DFT results

compound & system & functional & remark & result \\
\hline
amorphous SiO$_{2}$ surface with 4.1 fluorine atoms per square nanometer & etch step (*O)SiF3 + NF3(g) → *ONF2 + SiF4(g) (NF3 breaking the last Si-O back bond; once the site has reacted with 2 HF), scission of the 1.60 Å bond at the Si with starting bonds Si-F 1.56, 1.57, 1.57 Å and Si-O 1.60 Å, in-plane cell area 1.45 nm² & r2SCAN+rVV10 & one patch of a glass that a learned potential made; one site of one small amorphous model; the surface is metastable, as it has a lower form & zero-point correction to the adsorption energy before reaction 0.03 eV; zero-point correction to the reaction energy (from the separated reactants to the separated products) 0.00 eV \\
Si(100)-(2×1):F with one F per dimer atom & etch step (*Si)SiF3 + Br2(g) → *SiBr + SiBrF3(g) (Br2 breaking the last Si-Si back bond; once the site has reacted with 2 F2), in-plane cell area of 1.18 nm² & r2SCAN+rVV10 & - & zero-point correction to the adsorption energy before reaction 0.01 eV \\
amorphous Al$_{2}$O$_{3}$ surface with an F coverage of 7.2 nm⁻² & ligand transfer F* + CCl4 → Cl* + CFCl3, which hands Cl to a top Al atom (originally bonded to 2 O and 2 F), cell area 1.11 nm² & r2SCAN+rVV10 & one patch of a glass that a learned potential made; the surface is metastable, as it has a lower form & zero-point correction to the adsorption energy before reaction 0.02 eV; zero-point correction to the reaction energy (from the separated reactants to the separated products) 0.02 eV \\